Simulation summary

crystal	space group	system	method	lowest zone-centre optic mode frequency (negative when imaginary) [cm-1]
yttrium bismuth oxide Y2BiO2	I4/mmm, tetragonal	+1.5% equibiaxial strain in (001)	LDA	60.10
YAu2 intermetallic	I4/mmm, tetragonal	at the lattice parameters of ScAu2	PBEsol	116.0
In3P2Sb	I-4m2	-	PBEsol	38.88
indium gallium aluminum antimonide InGa2Al3Sb6	Pm, monoclinic	-	r²SCAN	37.78
zirconium silicide ZrSi	Cmmm, orthorhombic	-	PBEsol	111.1
LiGaO2	P4/mmm	+1.6% uniaxial strain along [001]	SevenNet-l3i5+D3(BJ) (machine-learned potential)	130.5
SnPb2Si3Ge6	P31m, trigonal	-2.4% equibiaxial strain in (0001)	r²SCAN	42.13
In2AlNAs2	P3m1, trigonal	-	MACE-MPA-0 (machine-learned potential)	50.45